Simulation summary

Task: estimate the HSE06 result for a neutral S vacancy in Hf6NS [P-31c] (32-atom cell).
Answer: density of states within about 0.4 eV of the Fermi level 0.412 states/eV per atom

Q: What does r2SCAN+D3(BJ) give for TiSnNbS6 [Cm]?
A: The density of states within about 0.4 eV of the Fermi level is 0.345 states/eV per atom.

Task: estimate the HSE06 result for YCuIn5 [P4/mmm].
Answer: density of states within about 0.4 eV of the Fermi level 0.358 states/eV per atom

Task: estimate the r2SCAN result for a neutral Rh-on-Si antisite defect (3-fold site) in LaRhSi2 [P21/m] (32-atom cell).
Answer: density of states within about 0.4 eV of the Fermi level 0.481 states/eV per atom